DFT results

compound & symmetry & theory & r2SCAN coherence fraction κ$_{C}$/(κ$_{P}$ + κ$_{C}$) at 300 K [%] & r2SCAN Boltzmann-transport lattice thermal conductivity anisotropy (highest/lowest direction) at 300 K & worst-direction phonon thermal conductivity k$_{ph}$ at 300 K (Boltzmann transport, r2SCAN) [W m-1 K-1] & mean fractional phonon linewidth ⟨Γ/ω⟩ at T = 300 K from r²SCAN [%] & Tr(κ$_{L}$)/3 at 300 K from DFT (r2SCAN) and the Boltzmann transport equation [W m-1 K-1] \\
\hline
ScIn(PO$_{4}$)$_{2}$ & I$\bar{4}$m2 & Boltzmann equation in r2SCAN & 4.00 & 1.27 & 8.78 & 1.4 & 9.57 \\